* H at the asymmetric 82° grain boundary (-1 3 -2)/(-1 0 1) in C54 TiSi2, lowest arrangement found, 4.97 solute atoms per nm², with a the shortest axis and c the longest: RPBE (remark: not checked against measurements) segregation energy from its most stable site in bulk TiSi2 (negative if bound) (mean per solute atom) -0.35 eV